Within HSE06, the S<sub>O</sub>–N<sub>O</sub> center in monoclinic hafnium(IV) oxide in P2<sub>1</sub>/c (remark: N_O–S_O(+7) has rearranged away from the named sites; N_O–S_O(+7) may not be converged; N_O–S_O(+5) may not be converged; a level of N_O–S_O may be missing) is found to have an E(7+/5+) - E<sub>VBM</sub> of 1.02 eV and an E<sub>CBM</sub> - E(7+/5+) of 4.67 eV. A V<sub>La</sub> center in Ruddlesden–Popper In<sub>2</sub>La<sub>2</sub>BaO<sub>7</sub> was studied in r2SCAN with HSE06 band edges, where its E(1+/0) - E<sub>VBM</sub> equals 0.38 eV, its E<sub>CBM</sub> - E(1+/0) equals 3.70 eV, its E(2-/3-) - E<sub>VBM</sub> equals 0.99 eV and its E<sub>CBM</sub> - E(2-/3-) equals 3.10 eV.